solid Hf(hmds)2(NMe2)Cl, molecular solid in P21/c, primitive cell of 8 formula units, assumed to pack like the corresponding zirconium compound by r²SCAN-D4//rev-vdW-DF2 (remark: the same calculation in rev-vdW-DF2 missed its lab check on differences between like compounds) → static sublimation energy (no vibrations) 113.8 kJ/mol, sublimation enthalpy at 298 K (estimated as the static energy minus 2RT) 108.9 kJ/mol, D4 dispersion part of the static sublimation energy 83.6 kJ/mol
solid In(C9H16NO2)3 (C9H16NO2 has SMILES CCOCCN=C(C)C=C(C)[O-]), molecular solid in P21/c, primitive cell of 4 formula units, assumed to pack like the corresponding gallium compound by PBE0-D4//rev-vdW-DF2 (remark: the same calculation in rev-vdW-DF2 missed its lab check on differences between like compounds) → static sublimation energy (no vibrations) 144.0 kJ/mol, sublimation enthalpy at 298 K (estimated as the static energy minus 2RT) 139.1 kJ/mol, D4 dispersion part of the static sublimation energy 163.5 kJ/mol
the sublimation 1/2 Al2(C8H18As)2(Et)4(s) → AlAsC12H28(g) (C8H18As has SMILES CC(C)(C)[As-]C(C)(C)C), molecular crystal, space group P2/c, 2 formula units per primitive cell, hypothetical packing copied from the In analogue by r²SCAN+rVV10//rev-vdW-DF2 (remark: the same calculation in rev-vdW-DF2 missed its lab check on differences between like compounds) → static sublimation energy (no vibrations) 190.5 kJ/mol, sublimation enthalpy at 298 K (estimated as the static energy minus 2RT) 185.5 kJ/mol
solid Ti(C10H24N2P)2(NMe2)2 (C10H24N2P has SMILES CN(C)P(=[N-])(C(C)(C)C)C(C)(C)C), molecular crystal, space group P21/c, 4 formula units per primitive cell by rev-vdW-DF2 (remark: this method missed its lab check on differences between like compounds; this functional's sublimation energies depend on the pseudopotentials) → static sublimation energy (no vibrations) 151.1 kJ/mol, sublimation enthalpy at 298 K (estimated as the static energy minus 2RT) 146.1 kJ/mol, energy to separate the crystal into unrelaxed molecules 158.5 kJ/mol, energy change of a free molecule on relaxing from its shape in the crystal -7.4 kJ/mol
solid La(C12H22NO2)3 (C12H22NO2 has SMILES CCC(C=C([O-])C(C)(C)C)=NCCOC), molecular solid in P-1, primitive cell of 2 formula units, assumed to pack like the corresponding neodymium compound by r²SCAN+rVV10//rev-vdW-DF2 (remark: the same calculation in rev-vdW-DF2 missed its lab check on differences between like compounds) → static sublimation energy (no vibrations) 192.8 kJ/mol, sublimation enthalpy at 298 K (estimated as the static energy minus 2RT) 187.9 kJ/mol
sublimation Cu3(C4H2F3N2)3(s) → Cu3(C4H2F3N2)3(g) (C4H2F3N2 has SMILES FC(F)(F)c1cc[n-]n1), crystal of discrete molecules packed in P21/c, 8 f.u. in the primitive cell by PBE0-D4//rev-vdW-DF2 (remark: the same calculation in rev-vdW-DF2 missed its lab check on differences between like compounds) → static sublimation energy (no vibrations) 163.7 kJ/mol, sublimation enthalpy at 298 K (estimated as the static energy minus 2RT) 158.8 kJ/mol, D4 dispersion part of the static sublimation energy 172.6 kJ/mol
sublimation 1/2 In2(CH2SiMe3)4(dmae)2(s) → InC12H32NOSi2(g) (CH2SiMe3 has SMILES C[Si](C)(C)[CH2-]), crystal of discrete molecules packed in C2/c, 2 f.u. in the primitive cell by r²SCAN-D4//rev-vdW-DF2 (remark: the same calculation in rev-vdW-DF2 missed its lab check on differences between like compounds) → static sublimation energy (no vibrations) 148.8 kJ/mol, sublimation enthalpy at 298 K (estimated as the static energy minus 2RT) 143.9 kJ/mol
sublimation of 1/2 Yb2(C5H5)4(NH2)2(s) to YbC10H12N(g), molecular crystal, space group I222 by r²SCAN-D4//rev-vdW-DF2 (remark: the same calculation in rev-vdW-DF2 missed its lab check on differences between like compounds) → static sublimation energy (no vibrations) 202.2 kJ/mol, sublimation enthalpy at 298 K 193.9 kJ/mol
solid C6H17BClN (SMILES CC[N+]([BH2-]Cl)(CC)CC), molecular solid, SG P21, 2 f.u./primitive cell by r²SCAN+rVV10//rev-vdW-DF2 (remark: the same calculation in rev-vdW-DF2 missed its lab check on differences between like compounds) → static sublimation energy (no vibrations) 105.4 kJ/mol, sublimation enthalpy at 298 K 100.3 kJ/mol
sublimation 1/2 Zn2(C9H18NO)2(Et)2(s) → ZnC11H23NO(g) (C9H18NO has SMILES CC1(C)CCCC(C)(C)N1[O-]), P-1 molecular solid, Z(prim) = 1, ordered approximant of a disordered structure by r²SCAN+rVV10//rev-vdW-DF2 (remark: the same calculation in rev-vdW-DF2 missed its lab check on differences between like compounds) → static sublimation energy (no vibrations) 137.0 kJ/mol, sublimation enthalpy at 298 K 133.7 kJ/mol
solid Ce2(dme)3(hfac)6, molecular crystal, space group P21/c, 2 formula units per primitive cell, an ordered model of a disordered crystal by PBE0-D4//rev-vdW-DF2 (remark: the same calculation in rev-vdW-DF2 missed its lab check on differences between like compounds) → static sublimation energy (no vibrations) 198.3 kJ/mol, sublimation enthalpy at 298 K (estimated as the static energy minus 2RT) 193.3 kJ/mol, D4 dispersion part of the static sublimation energy 215.6 kJ/mol
the sublimation In2(C2H6NO)2(Et)4(s) → In2(C2H6NO)2(Et)4(g) (C2H6NO has SMILES NCC[O-]), molecular crystal, space group P21/c, 2 formula units per primitive cell, hypothetical packing copied from the Al analogue by r²SCAN-D4//rev-vdW-DF2 (remark: the same calculation in rev-vdW-DF2 missed its lab check on differences between like compounds) → static sublimation energy (no vibrations) 119.8 kJ/mol, sublimation enthalpy at 298 K 116.2 kJ/mol, D4 dispersion part of the static sublimation energy 70.3 kJ/mol
sublimation Hg2(S2CNEt2)4(s) → Hg2(S2CNEt2)4(g), crystal of discrete molecules packed in P21/c, 2 f.u. in the primitive cell by r²SCAN-D4//rev-vdW-DF2 (remark: the same calculation in rev-vdW-DF2 missed its lab check on differences between like compounds) → static sublimation energy (no vibrations) 229.5 kJ/mol, sublimation enthalpy at 298 K (estimated as the static energy minus 2RT) 224.6 kJ/mol, D4 dispersion part of the static sublimation energy 135.3 kJ/mol
sublimation 1/2 Mg2(hmds)2(C7H12N3)2(s) → MgC13H30N4Si2(g) (C7H12N3 has SMILES C1CN=C2[N-]CCCN2C1), molecular crystal, space group Pbca, 4 formula units per primitive cell, an ordered model of a disordered crystal by rev-vdW-DF2 (remark: this method missed its lab check on differences between like compounds; this functional's sublimation energies depend on the pseudopotentials) → static sublimation energy (no vibrations) 200.2 kJ/mol, sublimation enthalpy at 298 K (estimated as the static energy minus 2RT) 195.3 kJ/mol
sublimation 1/2 In2(C8H15N2)2(Me)4(s) → InC10H21N2(g) (C8H15N2 has SMILES CC(C)(C)N=C1CCC[N-]1), molecular solid in P21/c, primitive cell of 4 formula units, assumed to pack like the corresponding aluminum compound by r²SCAN-D4//rev-vdW-DF2 (remark: the same calculation in rev-vdW-DF2 missed its lab check on differences between like compounds; the real compound may be bridged, and far less volatile) → static sublimation energy (no vibrations) 102.5 kJ/mol, sublimation enthalpy at 298 K (estimated as the static energy minus 2RT) 97.5 kJ/mol
solid Fe(C13H19)2 (C13H19 has SMILES C=C(C)[CH-]C1=CCC2CC1C2(C)C), molecular crystal, space group P21, 2 formula units per primitive cell by r²SCAN-D4//rev-vdW-DF2 (remark: the same calculation in rev-vdW-DF2 missed its lab check on differences between like compounds) → static sublimation energy (no vibrations) 113.3 kJ/mol, sublimation enthalpy at 298 K (estimated as the static energy minus 2RT) 108.3 kJ/mol, D4 dispersion part of the static sublimation energy 85.9 kJ/mol
solid Ni(C11H17O2)2 (C11H17O2 has SMILES C=CCCCCC(C(C)=O)=C(C)[O-]), molecular crystal, space group P2/c, 2 formula units per primitive cell by r²SCAN-D4//rev-vdW-DF2 (remark: the same calculation in rev-vdW-DF2 missed its lab check on differences between like compounds) → static sublimation energy (no vibrations) 184.5 kJ/mol, sublimation enthalpy at 298 K (estimated as the static energy minus 2RT) 179.6 kJ/mol, D4 dispersion part of the static sublimation energy 106.6 kJ/mol
the sublimation 1/3 Na3(C7H18NSi)3(s) → NaC7H18NSi(g) (C7H18NSi has SMILES CC(C)(C)[N-][Si](C)(C)C), molecular crystal, space group P-1, 2 formula units per primitive cell, an ordered model of a disordered crystal by PBE0-D4//rev-vdW-DF2 (remark: the same calculation in rev-vdW-DF2 missed its lab check on differences between like compounds) → static sublimation energy (no vibrations) 153.3 kJ/mol, sublimation enthalpy at 298 K (estimated as the static energy minus 2RT) 148.4 kJ/mol
sublimation 1/2 Ga2(C5H10N)2(Me)4(s) → GaC7H16N(g) (C5H10N has SMILES [NH-]C1CCCC1), molecular crystal, space group P21, hypothetical packing copied from the Al analogue by r²SCAN+rVV10//rev-vdW-DF2 (remark: the same calculation in rev-vdW-DF2 missed its lab check on differences between like compounds) → static sublimation energy (no vibrations) 166.8 kJ/mol, sublimation enthalpy at 298 K 160.5 kJ/mol
sublimation 1/2 Mg2(C8H17N2)4(s) → MgC16H34N4(g) (C8H17N2 has SMILES CC[N-]C(C)=NC(C)(C)C), disordered molecular crystal modeled as ordered, space group P21/c, 4 formula units in the primitive cell by r²SCAN+rVV10//rev-vdW-DF2 (remark: the same calculation in rev-vdW-DF2 missed its lab check on differences between like compounds) → static sublimation energy (no vibrations) 151.7 kJ/mol, sublimation enthalpy at 298 K (estimated as the static energy minus 2RT) 146.7 kJ/mol
the sublimation Dy(C5H5)2Cl(s) → Dy(C5H5)2Cl(g), chain structure, space group P212121, 4 formula units per primitive cell by PBE0-D4//rev-vdW-DF2 (remark: the same calculation in rev-vdW-DF2 missed its lab check on differences between like compounds) → static sublimation energy (no vibrations) 170.8 kJ/mol, sublimation enthalpy at 298 K 164.1 kJ/mol, D4 dispersion part of the static sublimation energy 88.4 kJ/mol
solid V(C11H21Si2)2 (C11H21Si2 has SMILES C[Si](C)(C)c1cc[c-]([Si](C)(C)C)c1), molecular crystal, space group C2/c, 2 formula units per primitive cell by rev-vdW-DF2 (remark: this method missed its lab check on differences between like compounds; this functional's sublimation energies depend on the pseudopotentials) → static sublimation energy (no vibrations) 138.4 kJ/mol, sublimation enthalpy at 298 K 134.5 kJ/mol, energy to separate the crystal into unrelaxed molecules 146.0 kJ/mol, energy change of a free molecule on relaxing from its shape in the crystal -7.6 kJ/mol
solid In(iPr-guan)2Cl, molecular crystal, space group P21/c, 4 formula units per primitive cell, hypothetical packing copied from the Al analogue by r²SCAN+rVV10//rev-vdW-DF2 (remark: the same calculation in rev-vdW-DF2 missed its lab check on differences between like compounds) → static sublimation energy (no vibrations) 144.4 kJ/mol, sublimation enthalpy at 298 K (estimated as the static energy minus 2RT) 139.4 kJ/mol
solid Fe(C7H6N)(C5H5) (C7H6N has SMILES N#CC[c-]1cccc1), crystal of discrete molecules packed in P21/c, 4 f.u. in the primitive cell by rev-vdW-DF2 (remark: this method missed its lab check on differences between like compounds; this functional's sublimation energies depend on the pseudopotentials) → static sublimation energy (no vibrations) 106.1 kJ/mol, sublimation enthalpy at 298 K 100.5 kJ/mol, energy to separate the crystal into unrelaxed molecules 113.3 kJ/mol, energy change of a free molecule on relaxing from its shape in the crystal -7.3 kJ/mol
solid Hf(C5H15N2Si)3Cl (C5H15N2Si has SMILES CN(C)[N-][Si](C)(C)C), molecular solid in P21/c, primitive cell of 4 formula units, assumed to pack like the corresponding zirconium compound by PBE0-D4//rev-vdW-DF2 (remark: the same calculation in rev-vdW-DF2 missed its lab check on differences between like compounds) → static sublimation energy (no vibrations) 120.6 kJ/mol, sublimation enthalpy at 298 K (estimated as the static energy minus 2RT) 115.7 kJ/mol, D4 dispersion part of the static sublimation energy 123.0 kJ/mol
solid Ta(hmds)(CH2tBu)2(C3H9NSi) (CH2tBu has SMILES CC(C)(C)[CH2-], C3H9NSi has SMILES C[Si](C)(C)[N-2]), crystal of discrete molecules packed in P-1, 4 f.u. in the primitive cell by rev-vdW-DF2 (remark: this method missed its lab check on differences between like compounds; this functional's sublimation energies depend on the pseudopotentials) → static sublimation energy (no vibrations) 133.4 kJ/mol, sublimation enthalpy at 298 K (estimated as the static energy minus 2RT) 128.4 kJ/mol, energy to separate the crystal into unrelaxed molecules 140.5 kJ/mol, energy change of a free molecule on relaxing from its shape in the crystal -7.1 kJ/mol
solid Dy(C5Me5)2(allyl), molecular crystal, space group I-4, 4 formula units per primitive cell by r²SCAN-D4//rev-vdW-DF2 (remark: the same calculation in rev-vdW-DF2 missed its lab check on differences between like compounds) → static sublimation energy (no vibrations) 114.0 kJ/mol, sublimation enthalpy at 298 K (estimated as the static energy minus 2RT) 109.1 kJ/mol, D4 dispersion part of the static sublimation energy 76.3 kJ/mol
sublimation 1/2 Ga2(CH2SiMe3)4(OiPr)2(s) → GaC11H29OSi2(g) (CH2SiMe3 has SMILES C[Si](C)(C)[CH2-]), molecular solid in P-1, primitive cell of 2 formula units, assumed to pack like the corresponding indium compound by rev-vdW-DF2 (remark: this method missed its lab check on differences between like compounds; this functional's sublimation energies depend on the pseudopotentials) → static sublimation energy (no vibrations) 160.6 kJ/mol, sublimation enthalpy at 298 K (estimated as the static energy minus 2RT) 155.6 kJ/mol